Calculated properties

r²SCAN on r²SCAN+rVV10 geometries predicts that an F atom (in C2F3O2; bonded to C; one of 2 alike) of the adsorbed product of the step OH* + CF3COOH → O2CCF3* + H2O on hydroxylated cubic bixbyite Y2O3(111) (3.1 bridging OH/nm²) (coverage 0.52 × 10¹⁴ cm⁻²) (remark: the product may have lower forms) has a ground-state q_Bader(F) of -0.65 e, a Bader atomic charge q(F) in the core-hole final state, hole charge counted of 0.08 e and a core-hole-induced increase in the adsorbate's Bader electron count (overestimates CT) of 0.14. r²SCAN on r²SCAN+rVV10 geometries predicts that an F atom (in F5W; bonded to W) of the adsorbed product of the step O-H* + WF6 → O-WF5* + HF on OH/4H-SiC(0001) (1 OH on every top-layer Si) (coverage 1.02 × 10¹⁴ cm⁻²) (remark: an idealized termination; the product may have lower forms) has a ground-state q_Bader(F) of -0.60 e.